| crystal | symmetry | system | theory | remark | result | experiment |
|---|---|---|---|---|---|---|
| A15 AuNb3 | - | +3% biaxial strain parallel to (111) | r2SCAN | - | calculated band gap 0.0 eV | unstrained AuNb3 (A15, Pm-3n): band gap = 0 eV (a metal, no gap) |
| HgMg4Te5 | R3m, #160 | - | MACE-MPA-0 (machine-learned potential) | - | volume 35 Å³ per atom | - |
| BaLa2Mg3 | P4/mmm, #123 | [110] axis strained uniaxially by -1.5% | OFR2 | - | density of states within about 0.2 eV of the Fermi level 0.951 states/eV per atom; energy relative to the unstrained cell 1.300 meV/atom; uniaxial stress, positive in tension -0.676 GPa | - |
| CoNiRuW | Pmmm, #47 | +3% biaxial strain parallel to (001) | r2SCAN | - | magnetic moment 0.3 μB per atom | - |
| La3Na3S3SeTe2 | Cm, #8 | - | r2SCAN | - | static dielectric constant 14 | - |
| ZrNi2As2 | I4/mmm | - | HSE06 | - | calculated band gap 0.0 eV | - |
| Ba2CaWO6 | Fm-3m | - | G0W0+BSE | - | binding energy of the lowest direct exciton 0.880 eV; refractive index at 589 nm with excitons 2.194 | - |
| GeLa2Zn3 | Pmm2, #25 | - | PET-MAD-S 1.6 (machine-learned potential) | - | bulk modulus 62 GPa | - |
| In2N4ScY | C2/m, #12 | +1.2% biaxial strain parallel to (001) | HSE06 | - | calculated smallest direct gap 3.019 eV | - |
| Br6GeTlY | P312, #149 | - | PBEsol | - | hole mass (harmonic mean over directions) 1.715 m_e; shear modulus (Hill average) 5.65 GPa; Young's modulus (Hill average) 15.15 GPa; elastic constant C11 31.64 GPa; elastic constant C12 19.11 GPa | - |
| TaPd3 | Pmmn | on the lattice of TaNi3 | rMS-RPBEl | - | density of states within about 0.2 eV of the Fermi level 0.416 states/eV per atom | - |
| WSnO4 | Pnna | +1% biaxial strain in the (001) plane | r2SCAN | - | energy relative to the unstrained cell 1.361 meV/atom; mean in-plane stress, positive in tension 1.580 GPa | - |
| NbNi2Ta3 | Fmm2, #42 | - | PBEsol+DMFT | - | largest lasting moment of a d shell in the paramagnet 0.126 μB; largest instantaneous moment of a d shell 1.743 μB; mass enhancement of the quasiparticles 1.079 | - |
| F6KRhSr | P312, #149 | - | LDA | - | calculated smallest direct gap 1.877 eV | - |
| Mo2PtTi | Ama2, #40 | - | r2SCAN | - | volume 16 Å³ per atom | - |
| Ge2Y2S5 | P-3m1 | - | r²SCAN+rVV10 | - | volume 23 Å³ per atom | - |
| BeCdGeS4 | I-4 | - | HSE06 | - | electron effective mass 0.25 electron masses | - |
| Mg2S3Zn | Cc, #9 | - | PET-OMat-S (machine-learned potential) | - | volume 22 Å³ per atom | - |
| CdO2Sr | Pnma, #62 | lattice parameters set to SrZnO2 values | HSE06 | - | calculated smallest direct gap 2.345 eV | - |
| GaInTi6 | P-6m2, #187 | lattice parameters set to Ti6InBi values | r2SCAN | without LO-TO splitting | highest zone-center phonon 259 cm⁻¹ | - |
| Al2SeSn | I-42d, #122 | lattice parameters set to Al2SnTe values | r2SCAN | - | calculated band gap 0.7 eV | - |
| Al4Co2Rh | R-3m, #166 | - | r2SCAN | - | density of states within about 0.2 eV of the Fermi level 0.601 states/eV per atom | - |
| Cs2H4Mg | I4/mmm, #139 | [100] axis strained uniaxially by +1.6% | DD-RSH-CAM | - | calculated smallest direct gap 5.417 eV | - |
| Hf3NbC4 | Cmmm | - | HSE06 | without LO-TO splitting | highest zone-center phonon 738 cm⁻¹ | - |
| GeSn | C2/m, #12 | - | PBEsol | - | electron-phonon coupling constant λ 0.927; electrons' mean free path at 300 K 6.686 nm | - |
| Cd2HgS3 | Imm2, #44 | - | LDA | - | formation energy -0.5 eV per atom | - |
| AuS2Sb | Cm, #8 | - | r²SCAN+D3(BJ) | - | formation energy 0.0 eV per atom | - |
| Al2CO | I-42d | - | LDA | - | electron effective mass 0.37 electron masses | - |
| AlIn2Sr3 | P4/mmm, #123 | - | r2SCAN | - | calculated band gap 0.0 eV | - |
| C3Si2Ti | P3m1, #156 | - | PET-OMAD-S (machine-learned potential) | - | volume 11 Å³ per atom | - |
| AlN6Sc2Y3 | P4/mmm, #123 | - | r²SCAN+SOC | - | calculated smallest direct gap 0.386 eV | - |
| LaO6PtSb | P312, #149 | (0001) biaxial strain, ε∥ = +1.6%, ε⊥ = 0 | HSE12 | - | calculated band gap 4.5 eV | - |